Simulation summary

| Compound | System | Theory | Remark | Energy of the final state relative to the neutral site alone and a free H atom [eV] |
|---|---|---|---|---|
| oxygen vacancy near the interface of germanium (001) with GeO<sub>2</sub> | 5.1 Å into the amorphous GeO2 from interface 2, total charge 0, reaction: Ge-Ge + a free H atom → Ge• + H-Ge, or a bridge of H | RPBE | one path at one site in one model; may include a change elsewhere in the stack; not checked against measurements | -2.05 |
| V_O near the SiO<sub>2</sub>/4H-SiC interface, polar (0001) and (000-1) faces | 3.5 Å into the amorphous SiO2 from interface 1, the Si face, (0001), of 4H-SiC against SiO2, total charge 0, reaction: Si-Si + a free H atom → Si• + H-Si, or a bridge of H | r2SCAN+rVV10 | one path at one site in one model; the products have a lower arrangement; not checked against measurements | -1.83 |